formula, symmetry, method, mean density of states in a window of roughly ±0.2 eV centred on E_F [states/eV per atom], average band velocity magnitude at E_F [10⁵ m/s]
PbSnBi2, R3m, DFT (LDA), 0.535, 9.942